Calculated properties

## BCaCoN (space group P4/nmm, tetragonal)
DFT (r2SCAN) results
volume: 11.8 Å³ per atom